Calculated properties

formula & space group & functional & elastic shear modulus [GPa] & Young's modulus [GPa] \\
\hline
PaHf & #123 & r2SCAN & 49 & 125 \\
calcium-ferrite-type CaCo$_{2}$O$_{4}$ & - & r2SCAN+rVV10 & 133 & 333 \\
Mg$_{5}$ZrTa$_{2}$N$_{8}$ & #1 & r2SCAN & 142 & 342 \\
BaGe$_{2}$PN$_{5}$ & #19 & r2SCAN+rVV10 & 77 & 198 \\
Po2Te3 & C2/m & r2SCAN+rVV10 & 11 & 32 \\
Cu$_{2}$In$_{4}$Se$_{7}$ & #5 & r2SCAN+rVV10 & 20 & 52 \\
Zn2SnGeP4 & I-4 & r2SCAN+rVV10 & 49 & 121 \\
TiRuTe & F-43m & r2SCAN+rVV10 & 60 & 161 \\
PaRuGe & #11 & r2SCAN & 34 & 93 \\
BaPbTi$_{2}$O$_{6}$ & #107 & r2SCAN & 57 & 140 \\
Li2CrO3 & C2/m & r2SCAN+U & 84 & 205 \\
MgVS$_{2}$ & #123 & r2SCAN+rVV10 & 62 & 151 \\
ZrNb2WO10 & P1 & r2SCAN & 36 & 98 \\
Tl$_{2}$PbBiIn$_{3}$S$_{8}$ & #12 & r2SCAN & 25 & 64 \\
Th$_{2}$CN & #166 & r2SCAN & 88 & 226 \\
Hf$_{4}$NbN$_{5}$ & #87 & r2SCAN & 161 & 406 \\
MgSc$_{3}$CrZr$_{3}$N$_{8}$ & #10 & r2SCAN & 164 & 395 \\
(NO)(PF$_{6}$) (nitrosonium hexafluorophosphate) & #7 & r2SCAN+rVV10 & 9 & 23 \\
TiMo$_{2}$C$_{2}$ & #164 & PBEsol & 148 & 380 \\
CdPb$_{2}$O & #139 & r2SCAN+rVV10 & 18 & 51 \\
La$_{3}$AgIn$_{2}$S$_{8}$ & #122 & r2SCAN & 21 & 56 \\
ScB$_{12}$ (scandium dodecaboride) & #225 & r2SCAN & 203 & 467 \\
Zr$_{2}$B$_{3}$ & #63 & r2SCAN & 186 & 431 \\
BeCdZn$_{2}$P$_{4}$ & #4 & r2SCAN & 52 & 129 \\